1. KFeF3 [I4/mcm], neutral O interstitial, 30-atom cell: HSE06 net spin moment of the cell 26 μB, largest spin moment on one atom 3.798 μB
2. B2NP [R3m], neutral P vacancy defect, 28 atoms per supercell: WC net spin moment of the cell 1 μB, largest spin moment on one atom 0.643 μB
3. ceria (CeO2) [Fm-3m], neutral F in an interstitial position, 24 atoms per supercell: PBE net spin moment of the cell 0.992 μB, largest spin moment on one atom 0.069 μB
4. dolomite (CaMgC2O6), Al replacing C, 1 in every 8 substituted: PBEsol net spin moment of the cell 1 μB, largest spin moment on one atom 0.236 μB
5. In2PSb [P-4m2], neutral Sb interstitial, 32-atom cell: PBEsol (remark: doubtful) net spin moment of the cell 0.406 μB, largest spin moment on one atom 0.042 μB
6. marcasite-type FeSe2 [Pnnm], neutral Se antisite on the Fe site, 24 atoms per supercell: rSCAN net spin moment of the cell 2 μB, largest spin moment on one atom 0.450 μB
7. ordered GaP0.2As0.8 [R3m], Sn replacing P, 1 in every 4 substituted: LDA (remark: doubtful) net spin moment of the cell 0.353 μB, largest spin moment on one atom 0.089 μB
8. zinc-blende GaAs, neutral As vacancy defect, 32 atoms per supercell: PBE+D3 (remark: doubtful) net spin moment of the cell 0.000 μB, largest spin moment on one atom 0.000 μB